With harmonic transition-state theory on r2SCAN+rVV10//rev-vdW-DF2, we obtain for the reaction AlH3(N(CH3)3)* → AlH2(N(CH3)3)* + H* on Al-terminated RuAl(100) precovered with 13.0 F per nm² (periodic surface cell of 1.07 square nanometres) (remark: the same calculation in rev-vdW-DF2 missed its lab check on clean surfaces' barriers; the surface itself rearranges; the layer rearranges into a higher form than its reference, and a lower one may exist; no saddle, as the path falls straight to the products; may be too fast, as any rise to the separated fragments isn't counted) a log10 of the reactive sticking coefficient at 300 °C, neglecting site blocking by the layer of 0.0.
Calculations on the loss of one H atom from adsorbed HCHO to the Mo(110) surface, leaving HCO* and H*, at a CO precoverage of 12.5 per nm² (periodic surface cell of 1.12 square nanometres) with harmonic transition-state theory on RPBE//rev-vdW-DF2 (remark: the barrier may be too high, as the path starts above the reactants' lowest state; any barrier to entering the layer is left out) yield a log10 of the reactive sticking coefficient at 300 °C, neglecting site blocking by the layer of -15.3.
Calculations on the reaction N2H4* → 2 NH2* on Rh(111) precovered with 1.3 hfac per nm² (1.57 nm² cell, hfac: hexafluoroacetylacetonate) with harmonic transition-state theory on RPBE//rev-vdW-DF2 (remark: any barrier to entering the layer is left out) yield a log10 of the reactive sticking coefficient at 300 °C, neglecting site blocking by the layer of -0.1.
With harmonic transition-state theory on optB88-vdW//rev-vdW-DF2, we obtain for the reaction SiH3N(CH3)2* → N(CH3)2* + SiH3* on Si-terminated CoSi2(111) precovered with 3.4 acac per nm² (1.49 nm² cell, acac: acetylacetonate) (remark: the same calculation in rev-vdW-DF2 missed its lab check on clean surfaces' barriers; the layer has a lower arrangement that the search missed; the surface itself rearranges; counts from the reactant's rearranged layer; the top may be too high, as its layer is in a higher form than the reactant's; may be too fast, as any rise to the separated fragments isn't counted) a log10 of the reactive sticking coefficient at 300 °C, neglecting site blocking by the layer of -18.6.
Calculations on cleavage of Si$_3$H$_8$* into SiH$_3$SiHSiH$_3$* + H* on a δ-Ni$_2$Si(100) slab (cell axes b < a < c) terminated by Ni and pre-covered by 13.4 Si per nm² (periodic surface cell of 1.05 square nanometres) with harmonic transition-state theory on RPBE//rev-vdW-DF2 yield a log10 of the fraction of gas-phase collisions with the surface that lead to reaction at 300 °C of -11.2.
With harmonic transition-state theory on RPBE//rev-vdW-DF2, we obtain for the reaction Ru(dmbd)(CO)3* → Ru(dmbd)(CO)2* + CO* on Ru(10-15) precovered with 5.9 CO per nm² (1.69 nm² cell, dmbd: 2,3-dimethylbutadiene) (remark: any barrier to entering the layer is left out; no saddle, and the path may rise further; may be too fast, as any rise to the separated fragments isn't counted) a log10 of the reactive sticking coefficient at 300 °C, neglecting site blocking by the layer of -6.7.
Calculations on the reaction Ir(MeCp)(cod)* → Ir(cod)* + (MeCp)* on Ir(211) precovered with 5.5 H per nm² (1.82 nm² cell, cod: 1,5-cyclooctadiene) with harmonic transition-state theory on RPBE//rev-vdW-DF2 (remark: any barrier to entering the layer is left out; may be too fast, as any rise to the separated fragments isn't counted) yield a log10 of the reactive sticking coefficient at 300 °C, neglecting site blocking by the layer of -9.5.
With harmonic transition-state theory on rev-vdW-DF2, we obtain for I transfer to the surface (SiH$_2$I$_2$* → SiH$_2$I* + I*) on the Si-terminated (112) slab of tetragonal WSi$_2$ with a preadsorbed Cl layer of 8.0 atoms nm⁻² (periodic surface cell of 1.24 square nanometres) (remark: this method missed its lab check on clean surfaces' barriers; the layer has a lower arrangement that the search missed; the surface itself rearranges; counts from the reactant's rearranged layer; the top may be too high, as its layer is in a higher form than the reactant's; may include a further rebuilding of the surface; no saddle, and the path may rise further) a log10 of the reactive sticking coefficient at 300 °C, neglecting site blocking by the layer of -23.2.
With harmonic transition-state theory on r2SCAN+rVV10//rev-vdW-DF2, we obtain for the reaction Ti(CH3)Cl3* → TiCl3* + CH3* on Al-terminated γ-TiAl(110) precovered with 6.6 C2H5 per nm² (1.37 nm² cell) (remark: the same calculation in rev-vdW-DF2 missed its lab check on clean surfaces' barriers; the barrier may be far too high, as the path may not begin at the reactant's lowest pose; the surface itself rearranges; the energy of spin polarization is rev-vdW-DF2's; the layer rearranges into a higher form than its reference, and a lower one may exist; may include a further rebuilding of the surface; the slab's lower magnetic state isn't used; may be too fast, as any rise to the separated fragments isn't counted) a log10 of the reactive sticking coefficient at 300 °C, neglecting site blocking by the layer of -28.7.
Calculations on H$_2$O* → OH* + H* on Si-terminated PtSi(011) (b < a < c) with 7.6 O nm⁻² preadsorbed (periodic surface cell of 1.58 square nanometres) with harmonic transition-state theory on optB88-vdW//rev-vdW-DF2 (remark: the same calculation in rev-vdW-DF2 missed its lab check on clean surfaces' barriers; the layer has a lower arrangement that the search missed; the surface itself rearranges; counts from the reactant's rearranged layer; may include a further rebuilding of the surface; any barrier to entering the layer is left out; may be too fast, as any rise to the separated fragments isn't counted) yield a log10 of the reactive sticking coefficient at 300 °C, neglecting site blocking by the layer of -0.2.
Calculations on Si$_3$H$_8$(ads) → SiH$_3$SiH$_2$(ads) + SiH$_3$(ads) on TaSi$_2$(10$\bar{1}$2) (Si termination, Br precoverage 7.9 nm⁻²) (periodic surface cell of 1.53 square nanometres) with harmonic transition-state theory on optB88-vdW//rev-vdW-DF2 (remark: the same calculation in rev-vdW-DF2 missed its lab check on clean surfaces' barriers; the layer has a lower arrangement that the search missed; the surface itself rearranges; the layer rearranges into a higher form than its reference, and a lower one may exist; may include a further rebuilding of the surface; only an estimate, as no saddle converged) yield a log10 of the reactive sticking coefficient at 300 °C, neglecting site blocking by the layer of -25.8.
With harmonic transition-state theory on rev-vdW-DF2, we obtain for AlCl₃* → AlCl₂* + Cl* on Al/Co-terminated CoAl(110) with 6.6 Cl/nm² preadsorbed (periodic surface cell of 0.91 square nanometres) (remark: this method missed its lab check on clean surfaces' barriers; the saddle has no imaginary mode on a rigid slab; the layer rearranges into a higher form than its reference, and a lower one may exist; any barrier to entering the layer is left out; may be too fast, as any rise to the separated fragments isn't counted) a log10 of the reactive sticking coefficient at 300 °C, neglecting site blocking by the layer of -3.0.
Calculations on the reaction Cu(hfac)2* → Cu(CF3C(O)CC(CF3)O)(hfac)* + H* on Al-terminated θ-CuAl2(001) precovered with 10.9 H per nm² (1.83 nm² cell, hfac: hexafluoroacetylacetonate) with harmonic transition-state theory on RPBE//rev-vdW-DF2 (remark: the barrier may be too high, as the path starts above the reactants' lowest state; the surface itself rearranges; the layer rearranges into a higher form than its reference, and a lower one may exist; a lower path, on which other bonds change too, may exist; may be too fast, as any rise to the separated fragments isn't counted; further bonds break past the saddle) yield a log10 of the reactive sticking coefficient at 300 °C, neglecting site blocking by the layer of -25.9.
Calculations on Si$_2$Cl$_6$(ads) → SiCl$_2$SiCl$_3$(ads) + Cl(ads) on Si-terminated NbSi$_2$(10$\bar{1}$2), CH$_3$O-precovered at 3.9 nm⁻² (periodic surface cell of 1.53 square nanometres) with harmonic transition-state theory on optB88-vdW//rev-vdW-DF2 (remark: the same calculation in rev-vdW-DF2 missed its lab check on clean surfaces' barriers; the layer rearranges into a higher form than its reference, and a lower one may exist; any barrier to entering the layer is left out; may be too fast, as any rise to the separated fragments isn't counted) yield a log10 of the reactive sticking coefficient at 300 °C, neglecting site blocking by the layer of -1.5.
Calculations on the decomposition of adsorbed AlH(CH$_3$)$_2$ to adsorbed AlH(CH$_3$) and CH$_3$ over Al/Ni-terminated NiAl(110) with 22.4 preadsorbed nickel atoms per square nanometer (periodic surface cell of 0.94 square nanometres) with harmonic transition-state theory on r2SCAN+rVV10//rev-vdW-DF2 (remark: the same calculation in rev-vdW-DF2 missed its lab check on clean surfaces' barriers; the surface itself rearranges; may include the slab's own magnetism) yield a log10 of the fraction of gas-phase collisions with the surface that lead to reaction at 300 °C of 0.0.
Calculations on the reaction NiCp(NO)* → Ni(NO)* + (Cp)* on Ni/Si-terminated NiSi(111) precovered with 2.6 Si per nm² (periodic surface cell of 1.16 square nanometres) with harmonic transition-state theory on RPBE//rev-vdW-DF2 (remark: the path may rise further; only an estimate, as no saddle converged; may be too fast, as any rise to the separated fragments isn't counted) yield a log10 of the fraction of gas-phase collisions with the surface that lead to reaction at 300 °C of -10.8.